| Formula | Symmetry | System | Theory | Remark | Result |
|---|---|---|---|---|---|
| Sr3ZrTi2O9 | P4/mmm | +3% biaxial strain in the (001) plane, other dimensions held | DFT (PBE) | doubtful | energy relative to the unstrained cell 25.42 meV/atom |
| MoSSe | #164 | +4.5% uniaxial deformation along [0001], cell otherwise fixed | PBE+D3(BJ) | - | energy relative to the unstrained cell 5.217 meV/atom; uniaxial stress, positive in tension 1.926 GPa |
| SnPbSSe | #123 | +2% uniaxial deformation along [110], cell otherwise fixed | DFT-LDA | - | energy relative to the unstrained cell 4.497 meV/atom; uniaxial stress, positive in tension 2.797 GPa |
| SnSi$_2$ | #8 | ε_[100] = +2.4%, uniaxial | GFN1-xTB (tight binding) | - | energy relative to the unstrained cell 4.037 meV/atom; uniaxial stress, positive in tension 2.171 GPa |
| CoTiGe | #189 | biaxial ε$_∥$ = -1.2%, (11$\bar{2}$0) plane | PET-OMat-S (machine-learned potential) | - | energy relative to the unstrained cell 3.425 meV/atom; mean in-plane stress, positive in tension -3.344 GPa |
| WSSe | P-6m2 | +2% biaxial strain in the (0001) plane | SevenNet-l3i5+D3(BJ) (machine-learned potential) | - | energy relative to the unstrained cell 11.34 meV/atom; mean in-plane stress, positive in tension 4.834 GPa |
| PtNi3Ge4 | Pm | +2.25% biaxial strain in the (100) plane | DFT (PBEsol) | doubtful | energy relative to the unstrained cell 7.982 meV/atom |
| In4PAs2Sb | Amm2 | -0.8% uniaxial strain along [010] | DFT (PBE) | - | energy relative to the unstrained cell 0.412 meV/atom; uniaxial stress, positive in tension -0.536 GPa |
| PdPtSe$_3$S | #4 | ε_[010] = +3%, uniaxial | rev-vdW-DF2 | - | energy relative to the unstrained cell 7.297 meV/atom; uniaxial stress, positive in tension 3.671 GPa |
| α-ZrNBr | - | biaxial ε$_∥$ = +1.6%, (001) plane | PBE+D3(BJ) | - | energy relative to the unstrained cell 6.241 meV/atom; mean in-plane stress, positive in tension 2.953 GPa |
| CrWGe$_2$Si$_2$ | #38 | (100) plane strained biaxially by +2%, remaining dimensions unchanged | DFT-LDA | - | energy relative to the unstrained cell 16.40 meV/atom; mean in-plane stress, positive in tension 9.387 GPa |
| BiNbLi$_2$O$_6$ | #146 | (0001) plane strained biaxially by +4.5%, remaining dimensions unchanged | MACE-MPA-0 (machine-learned potential) | - | energy relative to the unstrained cell 33.39 meV/atom; mean in-plane stress, positive in tension 8.695 GPa |
| Zn2STe | P3m1 | -2.25% uniaxial strain along [1-100], other dimensions held | DFT (PBEsol) | - | energy relative to the unstrained cell 4.755 meV/atom; uniaxial stress, positive in tension -2.301 GPa |
| NiAl2In | P2/m | +2.4% biaxial strain in the (001) plane, other dimensions held | PET-OMAD-S (machine-learned potential) | - | energy relative to the unstrained cell 9.359 meV/atom; mean in-plane stress, positive in tension 3.582 GPa |
| orthorhombic Ca$_2$Si | #62 | shear strain of +5.4% between the [100] and [010] directions | DFT (r2SCAN) | - | energy relative to the unstrained cell 8.912 meV/atom; shear stress 1.917 GPa |
| SiGe3C4 | P-43m | +3% biaxial strain in the (111) plane | DFT (PBEsol) | - | energy relative to the unstrained cell 30.31 meV/atom; mean in-plane stress, positive in tension 13.37 GPa |
| HfSeTe | - | sheet, +1.2% biaxial strain in its plane | SevenNet-0 (machine-learned potential) | - | energy relative to the unstrained cell 1.706 meV/atom; mean in-plane stress, positive in tension 0.511 N/m |
| MoW$_2$S$_3$Se$_3$ | - | sheet, uniaxially strained in-plane by +2.4%, normal to a shortest lattice vector | Stillinger-Weber (force field) | - | energy relative to the unstrained cell 5.901 meV/atom; uniaxial stress, positive in tension 2.619 N/m |
| TiSi2O6 | C222 | +2.4% biaxial strain in the (100) plane | rigid-ion Morse (force field) | - | energy relative to the unstrained cell 9.754 meV/atom; mean in-plane stress, positive in tension 4.208 GPa |
| Sn3Si5 | Cmm2 | +1% uniaxial strain along [100] | DFT-LDA | - | energy relative to the unstrained cell 0.812 meV/atom; uniaxial stress, positive in tension 1.088 GPa |
| 4H-Ge | #194 | biaxial ε$_∥$ = -1.5%, (10$\bar{1}$0) plane | Tersoff (force field) | - | energy relative to the unstrained cell 5.774 meV/atom; mean in-plane stress, positive in tension -2.782 GPa |
| ReCrO4 | Immm | +0.75% uniaxial strain along [001] | MACE-MPA-0 (machine-learned potential) | - | energy relative to the unstrained cell 0.542 meV/atom; uniaxial stress, positive in tension 2.122 GPa |
| NiCoHfSi$_2$ | #119 | biaxial ε$_∥$ = -2.4%, (001) plane | PET-MAD-S 1.6 (machine-learned potential) | - | energy relative to the unstrained cell 13.35 meV/atom; mean in-plane stress, positive in tension -7.060 GPa |
| Eu$_2$SeTe | #166 | (0001) plane strained biaxially by +1.6%, remaining dimensions unchanged | SevenNet-l3i5 (machine-learned potential) | - | energy relative to the unstrained cell 3.433 meV/atom; mean in-plane stress, positive in tension 1.032 GPa |
| SnSi$_7$ | #6 | biaxial ε$_∥$ = +1%, (001) plane | PET-OMat-S (machine-learned potential) | - | energy relative to the unstrained cell 2.339 meV/atom; mean in-plane stress, positive in tension 1.682 GPa |
| Zr$_2$LaNaO$_6$ | #51 | biaxial ε$_∥$ = +3.6%, (010) plane | DFT (r2SCAN) | - | energy relative to the unstrained cell 33.28 meV/atom; mean in-plane stress, positive in tension 10.60 GPa |
| CeSrO$_3$ | #156 | biaxial ε$_∥$ = +2.4%, (0001) plane | CHGNet 0.3.0 (machine-learned potential) | - | energy relative to the unstrained cell 10.85 meV/atom; mean in-plane stress, positive in tension 4.332 GPa |
| wurtzite CdS | P63mc | -2.4% biaxial strain in the (0001) plane, other dimensions held | Stillinger-Weber (force field) | - | energy relative to the unstrained cell 14.22 meV/atom; mean in-plane stress, positive in tension -3.997 GPa |
| Al$_3$Mo | #139 | +1.6% uniaxial deformation along [110], cell otherwise fixed | SevenNet-l3i5 (machine-learned potential) | - | energy relative to the unstrained cell 2.407 meV/atom; uniaxial stress, positive in tension 3.066 GPa |
| Y$_2$GeSiO$_7$ | #8 | ε_[001] = +1%, uniaxial | MACE-MPA-0+D3(BJ) (machine-learned potential) | - | energy relative to the unstrained cell 0.448 meV/atom; uniaxial stress, positive in tension 1.054 GPa |
| anatase (TiO$_2$) | - | ε_[001] = -2%, uniaxial | rigid-ion Morse (force field) | - | energy relative to the unstrained cell 2.012 meV/atom; uniaxial stress, positive in tension -2.870 GPa |
| wurtzite AlAs | - | biaxial ε$_∥$ = +1.2%, (10$\bar{1}$0) plane | DFT (r2SCAN) | - | energy relative to the unstrained cell 3.214 meV/atom; mean in-plane stress, positive in tension 1.858 GPa |